Computed values

CaSi2 (R-3m) (0.2 at.% excess Ca) was studied in PBEsol + dilute-defect thermodynamics (remark: the same calculation in r2SCAN missed its lab check on diffusion in compounds; a lower path may exist), where its effective activation energy for diffusion in the basal plane via the Ca antisite-vacancy pair at 300 °C (formation + migration) equals 2.30 eV and its effective activation energy for diffusion in the basal plane via the Si antisite-vacancy pair at 300 °C (formation + migration) equals 6.88 eV.